According to r2SCAN+rVV10, H2S adsorbed on Si(110), with one H on each top Si atom (coverage 0.80 per nm², intact) has an adsorption-induced deformation energy of the surface of 0.00 eV, an adsorbate deformation energy of 0.00 eV, an E<sub>int</sub> between the deformed adsorbate and surface of -0.15 eV, an E<sub>c</sub>^nl contribution to E<sub>ads</sub> of -0.09 eV, an adsorption ΔZPE of 0.03 eV and an ω<sub>max</sub> of the adsorbate (harmonic) of 2703 cm-1.
At the r2SCAN + defect scattering theory level, off-center H on the Ni site in nickel silicide (Ni<sub>2</sub>Si) (Pnma, no. 62) (Ni 4c site with nearest-neighbor Si at 2.29 Å) (remark: not checked against measurements) shows a Tr(Δρ<sub>0</sub>)/(3c) (c → 0) of 11.9 μΩ cm per at.%, a dρ_0,a/dc (c → 0) of 9.47 μΩ cm per at.%, a b-axis residual resistivity per atomic percent in the dilute limit of 11.1 μΩ cm per at.% and a c-axis residual resistivity per atomic percent in the dilute limit of 15.1 μΩ cm per at.%.
At the PBEsol ΔSCF on r2SCAN+rVV10 geometries level, a surface Zr atom (bonded to 7 O, and to N of the adsorbate; 1.2 Å below the adsorbate-free surface's top heavy atom) beside the adsorbed product of the step O-H* + SiH2(NEt2)2 → O-SiH2(NEt2)* + HNEt2 on hydroxylated monoclinic ZrO<sub>2</sub>(-111) surface (4.5 bridging OH/nm²) (at a coverage of 0.75/nm²) (remark: its lab check passed, but had no case like this; its calibration, in a metal, may not carry over; the product may have lower forms; less sure for a transition metal in a compound) shows a Zr 3d5/2 binding energy (referenced to the vacuum level of the adsorbate-free surface, calibrated to one measured line) of 186.14 eV.
According to rev-vdW-DF2, Ru(chd) adsorbed on Ru(0001) precovered with 7.5 CO per nm² (1.59 nm² cell, chd: 1,3-cyclohexadiene) (remark: this method missed its lab check on clean surfaces) has an energy of formation from Ru(s), CH<sub>4</sub>(g) and H<sub>2</sub>(g) of 5.75 eV.
According to ωB97M-V/SMD//B3LYP-D4, the aqueous cleavage of the Sn-O bond of Sn(OH)3-OSn(OH)3 (a cluster model of SnO2) by HF2⁻ (1 further explicit water, etchant at 1 mol/L, a path on which the metal first binds the new group) (remark: this method missed its lab check; the change with temperature is unreliable; the metal has fewer neighbors than in many solids, so may react far more easily than its film; the metal may hold too few waters; with so few waters the separated reactants lie too high, so the etchant seems too reactive; ωB97M-V's barriers on metals are below measured ones; forms with a further bridge, which can be much lower, were left out) has an overall free-energy barrier ΔG‡ (80 °C, largest climb from the reactants or any earlier minimum) of 45.3 kJ/mol and a base-10 logarithm of the per-bond Eyring rate in s⁻¹ at 80 °C and an etchant concentration of 1 mol L⁻¹ of 6.2.
At the r2SCAN+rVV10 level, MoO2Br2 adsorbed on amorphous TiO<sub>2</sub> with 4.1 OH/nm² (in-plane cell area 1.46 nm²) (remark: one patch of a glass that a learned potential made) shows a minimum Mo(molecule)–O(surface) distance of 2.16 angstrom, a minimum O(molecule)–Ti(surface) distance of 2.20 angstrom, a minimum Br(molecule)–Ti(surface) distance of 3.09 angstrom, a percentage elongation of the most stretched Mo-Br bond of the adsorbate of 10 % and a net QTAIM (Bader) charge of the adsorbed species of -0.10 e.
At the HSE06 on r2SCAN geometries level, an In atom (bonded to 6 O; 3.49 Å from the defect) at interstitial H (charge -1; as a hydroxyl; nearest metals Zn at 2.5 Å, Zn at 2.5 Å, Zn at 2.6 Å, Zn at 2.6 Å and In at 2.7 Å) in non-crystalline In-Zn oxide of metal composition In:Zn = 1:2 (remark: such values missed their lab check, which had only other elements; a learned potential made the glass; it may ionize in a larger cell; metals trap two of the electrons, and in HSE06 such forms are almost never as stable as charge +1) shows a ¹¹⁵In C_Q of 300 MHz.
At the r2SCAN level, the Σ3 (111)[1-10] symmetric tilt grain boundary in CsCl-type IrAl shows a largest interstitial site radius, taken to the nearest atomic centre rather than the atom's surface of 2.11 angstrom.
At the r2SCAN level, layered hexagonal (held flat) AlN with B on 16.7% of the cation sites, with the dopants filling adjacent basal planes in turn (stress-free, Al40B8N48 cell) (remark: not checked against measurements) shows a ΔE vs. wurtzite (B4) of 375.5 meV per formula unit.
According to r2SCAN-D4//ωB97X-D3(BJ), the reaction of SiHCl<sub>3</sub> with CH<sub>3</sub>OH to form SiCl<sub>3</sub>OCH<sub>3</sub> and H<sub>2</sub> in the gas phase has an enthalpy of reaction at 298 K of -110.8 kJ/mol.
At the rev-vdW-DF2 level, C2H4 adsorbed on Ir(211) (remark: this method missed its lab check) shows an adsorption energy ΔE<sub>ads</sub> (exothermic negative) of -2.01 eV and a formation energy w.r.t. CH<sub>4</sub>(g) + H<sub>2</sub>(g) of 0.34 eV.
According to r2SCAN, C14 ScRu<sub>2</sub> (remark: not checked against measurements) has an electron-phonon coupling strength λ of 0.947, an a-axis transport EPC constant of 0.898, a transport electron-phonon coupling constant λ<sub>tr</sub> along c of 0.932 and a logarithmically averaged phonon energy ħω_log of 14.9 meV.
At the transition-state theory on rev-vdW-DF2//r2SCAN+rVV10 level, the reaction [C5H4N]* + Ru(tmm)(CO)3 → [C5H4N]Ru(tmm)(CO)2* + CO (Ru(tmm)(CO)3 = tricarbonyl(trimethylenemethane)ruthenium) at a full inhibitor layer of pyridine (bound by pyridine → C5H4N* + ½ H2; 4.6 per nm²) on clean molybdenum (110) surface (in-plane cell area 1.54 nm², pressure of the gas 10 Pa) (remark: not checked against measurements; from a constrained structure, not a true saddle; with estimated vibrations) shows a log10 of the first-order rate constant for reaction of the adsorbed species, in s⁻¹, at 250 °C of -32.2.
According to rev-vdW-DF2, self-diffusion in the copper crystal lattice (remark: the same calculation in r2SCAN missed its lab check) has an E<sub>a</sub> (diffusion, incl. any defect formation) of 1.84 eV.
At the HISS level, Fe on Ga's site near the interface of amorphous Al2O3 on amorphous InGaZnO4 (2.3 Å into the amorphous InGaZnO4 from interface 1) (remark: one site in one model; shallow levels aren't counted) shows a thermodynamically stable charge state with E<sub>F</sub> at the valence band maximum of amorphous InGaZnO<sub>4</sub> of 2 e and a stable charge state at the CBM of amorphous InGaZnO<sub>4</sub> of 0.00 e.
According to r2SCAN + T-matrix and Boltzmann transport, Zn on In's site in wurtzite InN (P63mc) (charge -1, no free-carrier scattering, 1e20 defects/cm³) (remark: this method missed its lab check on dopants that give free carriers) has a mean inverse phonon lifetime at 0.5 THz from the defect mass difference alone of 0.0037 ns⁻¹, a mean inverse phonon lifetime at 1 THz from the defect mass difference alone of 0.058 ns⁻¹, a mean inverse phonon lifetime at 1.5 THz from the defect mass difference alone of 0.29 ns⁻¹, a mean inverse phonon lifetime at 2 THz from the defect mass difference alone of 0.98 ns⁻¹, a mean inverse phonon lifetime at 3 THz from the defect mass difference alone of 10 ns⁻¹ and a mean inverse phonon lifetime at 4 THz from the defect mass difference alone of 25 ns⁻¹.
According to scalar-relativistic r2SCAN, a free pair of neutral oxygen and magnesium atoms (lowest electronic state found, unrestricted calculation) has a total spin squared ⟨S²⟩ at an interatomic distance of 1.3 Å of 0.46, a total spin squared ⟨S²⟩ at an interatomic distance of 1.4 Å of 0.40 and a total spin squared ⟨S²⟩ at an interatomic distance of 1.5 Å of 0.39.
At the r2SCAN-D4//ωB97X-D3(BJ) level, the gas-phase ion-pair formation e⁻ + RuS → Ru⁺ + S⁻ + e⁻ (remark: not checked against measurements; includes a large, rough spin-orbit shift; an atom's spin-orbit lowering may be too small) shows a thermodynamic energy threshold E<sub>thr</sub> at 0 K of 9.75 eV.
According to CCSD(T)//ωB97X-D3(BJ), gaseous NMe2 (name: dimethylaminyl radical) has an AEA of 0.51 eV.
At the r2SCAN+rVV10 level, rock salt GaN with Sc on 50% of the cation sites (stress-free, one quasi-random Ga24Sc24N48 cell) (remark: this method missed its lab check) shows a ΔE vs. wurtzite (B4) of 94.2 meV per formula unit.
According to LAK on r2SCAN geometries, Ge (Fd-3m) doped with 0.463 at.% substitutional N (2.0×10²⁰ cm⁻³) (periodic dopants in charge state q = 0, undoped lattice parameters from r2SCAN, w/o SOC, CB edge taken as E<sub>c</sub>(L)) (remark: not checked against measurements) has a ΔE<sub>V</sub> on doping (host-core aligned) of -0.021 eV, a retained spectral weight at the valence band maximum (VBM) of 97 %, a proportion of the VBM wavefunction residing on N of 0.5 %, an E<sub>v</sub>(minority spin) − E<sub>v</sub>(majority spin) of 0.003 eV, an E<sub>C</sub>(doped) − E<sub>C</sub>(undoped) with the host cores aligned of 0.023 eV and a Bloch spectral weight of the CB edge of 88 %.
At the r2SCAN level, interstitial O in a non-crystalline In-Ga-Zn mixed oxide (In:Ga:Zn = 3:2:1 by moles of metal) (at a site where it rests at charge 0 as a peroxide ion, with O bonded to In at 2.11 Å, In at 2.34 Å, In at 2.56 Å, and O bonded to In at 2.17 Å, In at 2.26 Å, In at 2.31 Å, Fermi level at the conduction band minimum, against ½O2) (remark: a learned potential made the glass; not checked against measurements, and a related check on crystals missed; one site in one model) shows a formation energy at charge 0 of 0.97 eV.
At the LAK on r2SCAN geometries level, an O atom (bonded to 3 In and 1 Ga at 1.85 to 2.24 Å) in amorphous InGaZnO<sub>4</sub> (a-InGaZnO<sub>4</sub>) (pristine structure from quench run 6) (remark: such values missed their lab check; a learned potential made the glass) shows a ¹⁷O quadrupole coupling C_Q (eQV_zz/h) of -1.87 MHz.
According to rev-vdW-DF2, the reaction SiI2CH3* → CH3* + SiI2* on Si-terminated Mo3Si(110) (remark: this method missed its lab check) has an energy barrier for the surface reaction from the adsorbed initial state of 1.48 eV.